## W3VCrN5 (R3m), 1.5 GPa
r2SCAN meta-GGA results
remark: not the ground state
net moment: 0.5 μB per atom